formula, case, method, remark, result
P impurity at the Sigma 11 (332) symmetric tilt boundary about [1-10] in fcc Cu, "energetically preferred interstitial position, 1.20 nm² of boundary area per solute atom", r2SCAN, this method missed its lab check, "solute binding energy relative to a substitutional site in bulk Cu, negative if bound -0.49 eV"
baddeleyite-type hafnium(IV) oxide, "complex of Sn on the Hf site and W on the Hf site, charge -1, spin 1/2, about C1 symmetry, nucleus: Sn with 6 O at 2.06 to 2.39 Å, part of the defect, 3.43 Å from the atom with the most spin", HSE06, this charge is never the stable one; may be spin-contaminated; the isotropic part lacks core polarization, isotropic ¹¹⁹Sn hyperfine coupling constant A_iso 23417 MHz; anisotropic part (A∥ − a)/2 of the ¹¹⁹Sn hyperfine interaction 87.8 MHz
gas-phase insertion pathway from RuCl4 + SiCl2 to Ru(SiCl3)Cl3, -, collision theory for hard spheres 5 Å across, "not checked against measurements; no saddle was found, and the real rate may be far lower; may be far slower at low pressure", upper bound on log10(k∞/cm³ molecule⁻¹ s⁻¹) at 100 °C -9.6; upper bound on log10(k∞/cm³ molecule⁻¹ s⁻¹) at 200 °C -9.5; upper bound on log10(k∞/cm³ molecule⁻¹ s⁻¹) at 300 °C -9.5; upper bound on log10(k∞/cm³ molecule⁻¹ s⁻¹) at 400 °C -9.5
bare Pt(111), "band of the antisymmetric Ru-O stretch of O bonded to Pt and Ru (one mode per cell) at the reacting site after the step RuO4 → RuO3* + O*, 1.1 nm² cell", r²SCAN+rVV10, not checked against measurements; the product may have lower forms, IR band intensity per simulation cell (electric field along the surface normal) 0.0 km/mol